Compound, Space group, Theory, Magnetization M [μB/atom]
SbTe2, "P-3m1, No. 164", r2SCAN+rVV10, 0.00